[RPBE] grain boundary diffusion of Mg along the Σ7 (321)[-111] symmetric tilt boundary in fcc Al (remark: the same calculation in r2SCAN missed its lab check; may depend on the cell's width): migration barrier of the Mg interstitial or interstitialcy (along [-111]) = 0.80 eV, migration barrier of the Mg interstitial or interstitialcy (along [1-45]) = 0.80 eV